Computed values

| formula | symmetry | case | theory | remark | result |
|---|---|---|---|---|---|
| monoclinic La₂MnVO₆ (lanthanum manganese vanadium oxide) | P2₁/c, No. 14 | - | r2SCAN | - | maximum local spin moment 4.380 μ_B |
| trigonal SnSi₁₁ (tin silicide) | P3m1, No. 156 | - | SCAN | doubtful: it includes the strain energy of another functional's geometry | heat of formation 0.09 eV atom⁻¹ |
| B1 neodymium monosulfide | - | uniaxial strain ε = -2.4% along [001] | PBEsol | - | DOS within ~0.2 eV of EF 1.051 states/eV per atom; mean carrier speed at the Fermi energy 2.109 10⁵ m/s; degree of spin polarisation around EF 78.70 %; maximum local spin moment 3.782 μ_B |
| rock-salt barium sulfide | - | biaxially strained by +0.5% in the (001) plane | r2SCAN | - | hole conductivity effective mass (directional harmonic mean) 0.604 m₀ |